Li2Sn(OH)6 in P21/c was studied in r²SCAN, where its distance between the nearest oxygen and hydrogen atoms equals 0.97 Å, its distance between the nearest lithium and oxygen atoms equals 1.92 Å and its distance between the nearest tin and oxygen atoms equals 2.05 Å.

Within r²SCAN, rhombohedral BaMg3(CO3)4 in R32 is found to have a distance between the nearest carbon and oxygen atoms of 1.27 Å, a distance between the nearest magnesium and oxygen atoms of 2.02 Å and a distance between the nearest barium and oxygen atoms of 2.60 Å.

hexagonal ditungsten trinitride was studied in r2SCAN+rVV10, where its distance between the nearest tungsten and nitrogen atoms equals 2.00 Å.

trigonal K4Hf5O12 in P-3m1 was studied in r²SCAN, where its distance between the nearest hafnium and oxygen atoms equals 1.95 Å and its distance between the nearest potassium and oxygen atoms equals 2.66 Å.

monoclinic holmium monosilicate in P21/c was studied in r²SCAN, where its distance between the nearest silicon and oxygen atoms equals 1.59 Å and its distance between the nearest holmium and oxygen atoms equals 2.21 Å.

Within r2SCAN+rVV10, In2S5 in Cc is found to have a smallest sulfur–sulfur separation d_min of 2.05 Å and a distance between the nearest indium and sulfur atoms of 2.45 Å.

Within r2SCAN+rVV10, Te2SO7 in Pmn21 is found to have a distance between the nearest sulfur and oxygen atoms of 1.46 Å and a distance between the nearest tellurium and oxygen atoms of 1.93 Å.

RhF4 in Fdd2 was studied in r²SCAN, where its distance between the nearest rhodium and fluorine atoms equals 1.83 Å.

Within r2SCAN+U, monoclinic Na3FeO3 in P21/c is found to have a distance between the nearest iron and oxygen atoms of 1.86 Å and a distance between the nearest sodium and oxygen atoms of 2.28 Å.

tetragonal Tl3CoCl5 in I4/mcm was studied in r2SCAN+U+rVV10, where its distance between the nearest cobalt and chlorine atoms equals 2.27 Å and its distance between the nearest thallium and chlorine atoms equals 3.11 Å.

Within r²SCAN, trigonal Na2Ba6Nb2O9(PO4)2 in P-3m1 is found to have a distance between the nearest phosphorus and oxygen atoms of 1.53 Å, a distance between the nearest niobium and oxygen atoms of 1.90 Å, a distance between the nearest sodium and oxygen atoms of 2.24 Å and a distance between the nearest barium and oxygen atoms of 2.64 Å.

BaVS3 in Cmc21 was studied in r²SCAN, where its distance between the nearest vanadium and sulfur atoms equals 2.14 Å and its distance between the nearest barium and sulfur atoms equals 3.27 Å.

Within r2SCAN+U, monoclinic cobalt hydroxybromide in C2/m is found to have a distance between the nearest oxygen and hydrogen atoms of 0.97 Å, a distance between the nearest cobalt and oxygen atoms of 2.06 Å and a distance between the nearest hydrogen and bromine atoms of 2.34 Å.

Within r2SCAN+rVV10, monoclinic C4H14CdCl2N2O5S in P21 is found to have a distance between the nearest hydrogen and oxygen atoms of 0.97 Å, a distance between the nearest nitrogen and hydrogen atoms of 1.04 Å, a distance between the nearest hydrogen and carbon atoms of 1.09 Å, a distance between the nearest oxygen and sulfur atoms of 1.47 Å, a distance between the nearest hydrogen and chlorine atoms of 2.25 Å and a distance between the nearest cadmium and oxygen atoms of 2.31 Å.

Within r²SCAN, monoclinic Li5SbO5 in C2/m is found to have a distance between the nearest lithium and oxygen atoms of 1.94 Å and a distance between the nearest antimony and oxygen atoms of 1.97 Å.

tetragonal Sr2CoO4 in I4/mmm was studied in r²SCAN, where its distance between the nearest cobalt and oxygen atoms equals 1.90 Å and its distance between the nearest strontium and oxygen atoms equals 2.50 Å.

Within r²SCAN, monoclinic Ba5B4O10F2 in C2/c is found to have a distance between the nearest boron and oxygen atoms of 1.35 Å, a distance between the nearest barium and fluorine atoms of 2.56 Å and a distance between the nearest barium and oxygen atoms of 2.63 Å.

Na2WO4 in Fd-3m was studied in r²SCAN, where its distance between the nearest tungsten and oxygen atoms equals 1.78 Å and its distance between the nearest sodium and oxygen atoms equals 2.38 Å.

Within r2SCAN+rVV10, monoclinic niobium tetrachloride in C2/m is found to have a distance between the nearest niobium and chlorine atoms of 2.31 Å.

Within r2SCAN+U, monoclinic Sr2V3O8(OH) in P21/m is found to have a distance between the nearest oxygen and hydrogen atoms of 0.99 Å, a distance between the nearest vanadium and oxygen atoms of 1.67 Å and a distance between the nearest strontium and oxygen atoms of 2.52 Å.

tetragonal AlTa2O6 in P42/mnm was studied in r²SCAN, where its distance between the nearest aluminum and oxygen atoms equals 1.87 Å and its distance between the nearest tantalum and oxygen atoms equals 2.00 Å.

Within r²SCAN, K-dawsonite (potassium aluminum carbonate hydroxide) is found to have a distance between the nearest hydrogen and oxygen atoms of 0.97 Å, a distance between the nearest carbon and oxygen atoms of 1.27 Å, a distance between the nearest aluminum and oxygen atoms of 1.89 Å and a distance between the nearest potassium and oxygen atoms of 2.77 Å.

tetragonal Y2GeWO8 in I-4 was studied in r²SCAN, where its distance between the nearest germanium and oxygen atoms equals 1.78 Å, its distance between the nearest tungsten and oxygen atoms equals 1.79 Å and its distance between the nearest yttrium and oxygen atoms equals 2.32 Å.

Within r2SCAN+U, O'3-sodium manganese dioxide is found to have a distance between the nearest manganese and oxygen atoms of 1.93 Å and a distance between the nearest sodium and oxygen atoms of 2.34 Å.

rock salt mercuric telluride in Fm-3m was studied in r2SCAN+rVV10, where its distance between the nearest mercury and tellurium atoms equals 3.02 Å.

RbLiCrO4 in P31c was studied in r²SCAN, where its distance between the nearest chromium and oxygen atoms equals 1.64 Å, its distance between the nearest lithium and oxygen atoms equals 1.93 Å and its distance between the nearest rubidium and oxygen atoms equals 2.95 Å.

InGaVF6 in P312 was studied in r2SCAN+U, where its distance between the nearest gallium and fluorine atoms equals 1.90 Å, its distance between the nearest vanadium and fluorine atoms equals 2.09 Å and its distance between the nearest indium and fluorine atoms equals 2.75 Å.

Within r2SCAN+rVV10, cesium silver bismuth chloride double perovskite in Fm-3m is found to have a distance between the nearest silver and chlorine atoms of 2.66 Å, a distance between the nearest bismuth and chlorine atoms of 2.70 Å and a distance between the nearest cesium and chlorine atoms of 3.79 Å.

Within r²SCAN, monoclinic chromium diarsenide in C2/m is found to have a smallest arsenic–arsenic separation d_min of 2.43 Å and a distance between the nearest chromium and arsenic atoms of 2.51 Å.

cubic perovskite KUO3 was studied in r2SCAN+U, where its distance between the nearest uranium and oxygen atoms equals 2.15 Å and its distance between the nearest potassium and oxygen atoms equals 3.05 Å.

Within r²SCAN, CsTlF3 in Fm-3m is found to have a distance between the nearest thallium and fluorine atoms of 2.17 Å and a distance between the nearest cesium and fluorine atoms of 3.39 Å.

h-tungsten(VI) oxide in P63/mcm was studied in r²SCAN, where its distance between the nearest tungsten and oxygen atoms equals 1.78 Å.